Simulation summary

- amorphous Al2O3 with 7.2 OH per nm², reaction O-H* + HfCpCl3 → O-Hf(C5H5)Cl2* + HCl (HfCpCl3 = trichloro(cyclopentadienyl)hafnium), 1.11 nm² cell, gas at 10 Pa: transition-state theory on rev-vdW-DF2//r2SCAN+rVV10 (remark: this method missed its lab check on sticking probabilities; a higher saddle may lie on the way; a lower path may exist; one patch of a glass that a learned potential made; other bonds change too; the slab has a lower form; with estimated vibrations) log10 of the reverse rate constant in s⁻¹ (250 °C) 9.9, log10 of the reaction probability per collision (250 °C) 0.0
- clean tungsten (110) surface, reaction HfCp(NMe2)3 → C11H22HfN3* + H* (by C-H scission; HfCp(NMe2)3 = (cyclopentadienyl)tris(dimethylamido)hafnium) at a full inhibitor layer of hexafluoroacetylacetone (enol) (bound by Hhfac → C5HO2F6* + ½ H2; 2.0 per nm²), 1.48 nm² surface unit cell, gas-phase pressure of 10 Pa: transition-state theory on rev-vdW-DF2//r2SCAN+rVV10 (remark: not checked against measurements; a product has no bond to the surface, and might desorb; with estimated vibrations) log10 of the reverse rate constant in s⁻¹ (250 °C) 2.5
- a-HfO$_2$ with an OH site density of 6.7 sites/nm², reaction O-H* + Hf(NMe2)4 → O-Hf(NMe2)3* + HNMe2 (Hf(NMe2)4 = tetrakis(dimethylamido)hafnium) at a full inhibitor layer of methanethiol (bound by MeSH + OH* → CH3S* + H2O; 3.3 per nm²), 1.19 nm² surface unit cell, gas-phase pressure of 10 Pa: transition-state theory on rev-vdW-DF2//r2SCAN+rVV10 (remark: not checked against measurements; from a constrained structure, not a true saddle; one patch of a glass that a learned potential made; with estimated vibrations) log10 of the reverse rate constant in s⁻¹ (250 °C) 12.9, log10 of the reaction probability per collision (250 °C) -0.7
- bare TiN(100), reaction nPrCOOH → C4H7O2* + H* (by O-H scission, with the H going to the surface's N; nPrCOOH = butanoic acid), 1.16 nm² cell, gas at 10 Pa: transition-state theory on rev-vdW-DF2//r2SCAN+rVV10 (remark: this method missed its lab check on sticking probabilities; the saddle may be that of another motion) log10 of the reverse rate constant in s⁻¹ (250 °C) 8.9, log10 of the forward rate per site in s⁻¹, ignoring the reverse reaction (250 °C) 4.4